DFT results

tetragonal Br2Cl4Rb2Se (space group No. 139) by r2SCAN+rVV10 → net moment 0.0 μB per atom
A15 Nb3Pb (space group Pm-3n) by DFT-r2SCAN → net moment 0.0 μB per atom
Hf2ReIr (space group P4/mmm) by DFT-r2SCAN → net moment 0.0 μB per atom
orthorhombic B4BeCo2Ni2 (space group No. 71) by DFT-r2SCAN → net moment 0.0 μB per atom
TaMoS (space group P4/nmm) by DFT-r2SCAN → net moment 0.0 μB per atom
Rb2GeCl2F4 (space group I4/mmm) by DFT-HSE06 → net moment 0.0 μB per atom
tetragonal Hf2Nb3 (space group No. 139) by DFT-r2SCAN → net moment 0.0 μB per atom
orthorhombic As2BCs3 (space group No. 71) by r2SCAN+rVV10 → net moment 0.0 μB per atom
tetragonal C4NbScZr2 (space group No. 139) by DFT-r2SCAN → net moment 0.0 μB per atom
Mg5GeSb2 (space group R-3m) by r2SCAN+rVV10 → net moment 0.0 μB per atom
cubic GaHgLiMg (space group No. 216) by DFT-r2SCAN → net moment 0.0 μB per atom
orthorhombic MnNdO3 by DFT-r2SCAN (remark: 4f moments left out) → net moment 0.8 μB per atom
AcRu2Ga2B (space group P4/mmm) by DFT-r2SCAN → net moment 0.0 μB per atom
trigonal Bi3F18Rb4Tl5 (space group No. 143) by DFT-PBEsol → net moment 0.0 μB per atom
orthorhombic Au2K3Pt (space group No. 63) by r2SCAN+rVV10 → net moment 0.0 μB per atom
tetragonal HIrMg (space group No. 123) by DFT-r2SCAN → net moment 0.0 μB per atom